Computed values

SnMnSe4 [P2/m] by r2SCAN+rVV10 => shear modulus μ 18.0 GPa, Young modulus 45.8 GPa, transverse contraction ratio 0.27, calculated density 5.62 g/cm³, bulk modulus B 25.7 GPa, universal anisotropy index (5G_V/G_R + K_V/K_R − 6) 4.6
Mg4YSr3 [P4/mmm] by DFT-r2SCAN => net magnetization 0.010 T, degree of spin polarisation at the Fermi energy -7 %
RuCoMg2Ge2 [Ibam] by DFT-r2SCAN => K_0 101 GPa
CuNd2Ge2O8 [Cm] by r2SCAN+U => germanium 4p occupation number per atom 1.0, occupied Ge 4p band center relative to the valence band maximum -4.26 eV, oxygen 2p occupation number per atom 5.0, occupied O 2p band center relative to the valence band maximum -2.53 eV
Zr2TiNbO [P4/mmm] by DFT-r2SCAN => intraband plasma frequency 4.53 eV, v_F,rms 4.23 ×10⁵ m/s, bulk resistivity × electron mean free path 10.9 ×10⁻¹⁶ Ω m², ω_p,min 4.21 eV, largest intraband plasma frequency 4.68 eV, ρ_0λ along the best axis 10.4 ×10⁻¹⁶ Ω m²
copper niobate (CuNb2O6) [P-1] by DFT-r2SCAN => C44 68.2 GPa, C55 49.8 GPa, C66 48.5 GPa, C14 -8.2 GPa, C15 -36.8 GPa, C16 14.8 GPa
In4AuPt [P4/mmm] by DFT-r2SCAN => ρλ figure of merit along the worst transport axis 11.9 ×10⁻¹⁶ Ω m²
AgCu2F5 [Cmcm] by DFT-r2SCAN => K/G 3.38, speed of sound (longitudinal) 3.97 km/s, shear wave velocity 1.83 km/s, average acoustic velocity 2.06 km/s, Debye characteristic temperature 262 K, minimum lattice thermal conductivity κ_min 0.78 W m-1 K-1
Al9Ni3Sc [R32] by DFT-r2SCAN => CIELAB lightness 77, CIELAB a* 1, CIELAB b* -3, chroma C* 3
ZrNaCsSe3 [Cmcm] by r2SCAN+rVV10 => cesium 5p occupation number per atom 6.0, occupied Cs 5p band center relative to the valence band maximum -7.86 eV, zirconium 4d occupation number per atom 2.7, selenium 4p occupation number per atom 4.9, occupied Se 4p band center relative to the valence band maximum -1.54 eV
CsOH·2H2O [Pca2_1] by DFT-r2SCAN => energy separation between the two highest valence bands 0.00 eV
Al2IrTi3N [Fd-3m] by DFT-r2SCAN => spectral reflectance R(λ) at 450 nm 45 %, spectral reflectance R(λ) at 550 nm 49 %, spectral reflectance R(λ) at 633 nm 55 %, spectral reflectance R(λ) at 650 nm 56 %
Ti2SiC MAX phase by DFT-r2SCAN (remark: metallic, and in good metals electrons carry most of the heat) => electronic thermal conductivity from the Wiedemann–Franz law at 300 K 42 W m-1 K-1, K/G 1.37, speed of sound (longitudinal) 8.88 km/s, shear wave velocity 5.40 km/s, average acoustic velocity 5.97 km/s, Debye characteristic temperature 759 K, minimum lattice thermal conductivity κ_min 2.0 W m-1 K-1
Rb3Hg2Br5Cl2 [I4/mmm] by r2SCAN+rVV10 => Cl-site V_zz 11.8 ×10²¹ V/m², EFG asymmetry (Cl) 0.00, unsigned quadrupole coupling constant (QCC) of Cl 23.2 MHz, highest Cl NQR frequency 11.6 MHz
Cr2Pd9Bi [P4/mmm] by DFT-r2SCAN => electronic density of states N(E_F) with SO coupling 0.98 per eV per atom
CrRh2Au [P4/mmm] by DFT-r2SCAN => average Bader volume per Cr atom 9.8 Å^3, average Bader volume per Rh atom 15.7 Å^3, average Bader volume per Au atom 16.9 Å^3
Zn2Pt9Mo [P4/mmm] by DFT-r2SCAN => shortest Pt–Zn bond length 2.71 Å, shortest Mo–Pt bond length 2.75 Å, nearest-neighbour spacing d(Pt–Pt) 2.75 Å
Ag3Cd2Cl8 [C2/m] by r2SCAN+rVV10 => formation energy from the elements -0.97 eV atom⁻¹
C22H30CdCl2N10O6S2 [P-1] by DFT-HSE06 => theoretical energy band gap 2.71 eV
LaIrSiH [P4/nmm] by DFT-r2SCAN => unscreened free-carrier plasma energy ħω_p 3.42 eV, minimum unscreened plasma energy over polarizations 3.25 eV, lowest-energy plasmon 15.62 eV, solar absorptance α_s (opaque) 57 %, visible light transmission (VLT) through a 10 nm film 28 %, spectral width of the indefinite-permittivity range 0.00 eV
InPt7Pd4 [P-1] by DFT-r2SCAN => ρλ figure of merit along the worst transport axis 12.7 ×10⁻¹⁶ Ω m², spin polarisation of the current 17 %
InZn3Ca [Cmme] by DFT-r2SCAN => K_0 59 GPa
Y4AlSe3 [Pm-3m] by DFT-r2SCAN => 4d-projected local density of states at the Fermi level per eV per yttrium atom 0.47, 3p-projected local density of states at the Fermi level per eV per aluminum atom 0.26, 4p-projected local density of states at the Fermi level per eV per selenium atom 0.046
Au2RuSc3 [P4/mmm] by DFT-r2SCAN => shear modulus μ 45.7 GPa, Young modulus 122 GPa, transverse contraction ratio 0.34, calculated density 9.53 g/cm³, bulk modulus B 127 GPa, universal anisotropy index (5G_V/G_R + K_V/K_R − 6) 0.08
GaSc4GeC2 [P-6m2] by DFT-r2SCAN => scandium 3d occupation number per atom 1.7, gallium 4s occupation number per atom 1.4, occupied Ga 4s band center relative to the Fermi level -5.33 eV, gallium 4p occupation number per atom 2.3, occupied Ga 4p band center relative to the Fermi level -1.47 eV, germanium 4s occupation number per atom 1.6
Mn3CrTa4 [P4/mmm] by DFT-r2SCAN => K_0 240 GPa
Ca3Pd8Sb [R3m] by DFT-r2SCAN => V/N 18.8 Å³/atom
La6AgAl5 [Cmmm] by DFT-r2SCAN => 5d-projected local density of states at the Fermi level per eV per lanthanum atom 0.92, 4f-projected local density of states at the Fermi level per eV per lanthanum atom 0.11, 4d-projected local density of states at the Fermi level per eV per silver atom 0.16, 3p-projected local density of states at the Fermi level per eV per aluminum atom 0.57
sodium beryllate (Na2BeO2) [P2_1/c] by DFT-HSE06 => theoretical minimum direct band gap 4.54 eV, theoretical E_g (with SOC) 4.48 eV
V3Ta2Si [R-3m] by DFT-r2SCAN => ρλ figure of merit along the worst transport axis 13.0 ×10⁻¹⁶ Ω m²
Ba2LaB18 [P4/mmm] by DFT-r2SCAN (remark: metallic, and in good metals electrons carry most of the heat) => K/G 1.14, speed of sound (longitudinal) 8.85 km/s, shear wave velocity 5.63 km/s, average acoustic velocity 6.19 km/s, Debye characteristic temperature 835 K, minimum lattice thermal conductivity κ_min 2.3 W m-1 K-1
Hg6As2Br2Cl [P-1] by r2SCAN+rVV10 => mean Bader charge on mercury atoms 0.25 e, mean Bader charge on arsenic atoms 0.00 e, mean Bader charge on bromine atoms -0.45 e, mean Bader charge on chlorine atoms -0.61 e